ZnCdSeTe (space group No. 6), -2% biaxial strain in the (001) plane / PET-MAD-S 1.6+D3(BJ) (machine-learned potential) / E(ε) − E(0) 5.385 meV per atom / mean in-plane stress σ_∥ (positive = tensile) -1.548 GPa
GaInAsSb (space group No. 25), -3% biaxial strain in the (001) plane / DFT (PBEsol) / cell parameter a 4.158 Å / unit-cell parameter b 4.197 Å / c 6.305 Å / D_calc 5.754 g cm⁻³ / average nearest-neighbor distance 2.552 Å / shortest As–X distance (X in the first shell) 2.489 Å
Sn2HfBaO7 (space group No. 74), on the lattice of BaHfTi2O7 / DFT (r2SCAN) / calculated minimum direct band gap 3.390 eV
chalcopyrite lithium thioindate / DFT (r2SCAN) / directionally averaged hole effective mass (harmonic mean) 0.620 m_e